DFT results

Within r2SCAN, FeTi2Ga2 (P4/mbm) (-3% biaxial strain in the (001) plane) is found to have a magnetic moment of 0.2 μB per atom.
Within r2SCAN, Co₂Pd₂Cu (I4mm) is found to have a magnetic moment of 0.8 μB per atom.